ReB3 (R-3m); vdW-DF3-opt2; density of states within about 0.2 eV of the Fermi level: 0.329 states/eV per atom